DFT results

r2SCAN meta-GGA predicts that MgC2 (magnesium acetylide) (I4/mmm) has a mass per unit volume of 2.197 g/cm³, a ⟨d_NN⟩ of 1.564 Å, a lattice parameter a of 3.603 Å, a lattice constant c of 5.626 Å and a ⟨d⟩ from the Mg site to its 10 NNs of 2.536 Å. Experiment gives it c = 5.03 Å (CaC2 type). Experiment gives MgC2 (tetragonal, P42/mnm) a density of 2.1 g/cm³.
GGA-PBEsol gives Sc2TiSiO7 (Cm) (+1% uniaxial strain along [100]) a lattice parameter a of 6.466 Å, a lattice constant b of 8.629 Å, a lattice constant c of 4.939 Å, a mass per unit volume of 3.420 g/cm³, a ⟨d_NN⟩ of 1.779 Å and a minimum distance from Si to its nearest neighbors of 1.633 Å.
GGA-PBEsol predicts that Mg2Cd4S3Se3 (P3m1) has a m_e* of 0.13 m_e.
GGA-PBEsol gives LaMnFeGe2 (I-4m2) a net magnetic moment μ of 0.5 μB per atom.
HSE06@PBE predicts that Cd4Se3Te (Cm) (+2.25% shear strain between [010] and [100]) has a calculated E_g of 1.0 eV.
GGA-PBE predicts that NiPt3Si4 (I4mm) has an average DOS within approximately ±0.2 eV of the Fermi level of 0.179 states/eV per atom.
r2SCAN meta-GGA gives InGaAlP3 (P3m1) (+3% shear strain between [0001] and [11-20]) an E_strained − E_unstrained of 2.497 meV/atom and a shear stress τ of 1.202 GPa.
GGA-PBE predicts that La5YO9 (P3m1) (-1.2% biaxial strain in the (0001) plane) has a lattice parameter a of 3.852 Å, a lattice constant c of 18.65 Å, a mass per unit volume of 6.426 g/cm³, a ⟨d_NN⟩ of 2.389 Å, a minimum distance from La to its nearest neighbors of 2.320 Å and a longest La bond length in the first coordination shell of 2.688 Å.
LAK predicts that HfGeSi2O8 (P1) (remark: doubtful: it includes the strain energy of another functional's geometry) has a relative energy vs. C222 ordering of -123.1 meV/atom.
GGA-PBEsol predicts that H2TaNbO6 (R3) has a mean atomic volume of 9 Å3/atom.
GGA-PBEsol predicts that MgGa2S2Se2 (C2) (+2.25% biaxial strain in the (001) plane, other dimensions held) has a ⟨d_NN⟩ of 2.366 Å, a minimum distance from Ga to its nearest neighbors of 2.305 Å and a longest Ga bond length in the first coordination shell of 2.425 Å.
r2SCAN meta-GGA predicts that LaRu2P2 (I4/mmm) (-2.4% biaxial strain in the (110) plane) has a mean atomic volume of 17 Å3/atom.